Computed values

Within rev-vdW-DF2, a subsurface H interstitial in Al3Sc(111) (Al/Sc termination) (1.1 H atoms/nm², lowest-energy site 2.15–4.3 Å below the surface) (remark: this method missed its lab check on pure metals) is found to have a dissolution energy of hydrogen (reference: 0.5 H2 gas, negative means exothermic) of 0.41 eV and an energy relative to adsorbed H of 0.87 eV.
Within r2SCAN+rVV10, the reaction Si-O + H2 → Si-H + H-O of one molecule with one Si-O bond in organosilicate glass (SiCOH) with one methyl group to each Si (modelled as Si22C22O33H66) (at one 1.63 Å bond picked for a low transition state, with the attacked Si bonded to 3 O and 1 C, and the leaving O to 2 Si at an angle of 132° to the bond, with the molecule beside it, before it reacts) (remark: the glass is a bond-switching model) is found to have an interatomic distance from the attacked Si center to the leaving-group O of 1.63 Å, a distance of the molecule's attacking hydrogen atom from the attacked silicon atom of 4.05 Å, an internuclear distance r between the attacking and transferred H atoms of the molecule of 0.75 Å and a distance between the leaving O and the transferred H of 2.81 Å.
the formation of 2 H* from surface-bound H2 on the (0001) facet of Ru with CO already adsorbed at an areal density of 9.8 nm⁻² (1.02 nm² of surface per periodic cell) was studied in rev-vdW-DF2 (remark: not checked against measurements), where its ΔrE for separately adsorbed species equals -0.61 eV.
The band of the antisymmetric C-H stretch of CH3 bonded to N (the lower in wavenumber of 2 such; 5 modes per cell) at the reacting site after the step Si-H* + HfCp(NMe2)3 → Si-Hf(C5H5)(NMe2)2* + HNMe2 on 2×1-reconstructed (100) face of silicon with one hydrogen atom chemisorbed on every dimer atom (cell covering 1.2 square nanometres) was studied in DFT-PBEsol (remark: not checked against measurements; the product may have lower forms), where its IR band intensity per simulation cell (electric field along the surface normal) equals 39 km/mol.